KNaO (F-43m), at 10 GPa by PBE+D3(BJ) => volume 15.1 Å³ per atom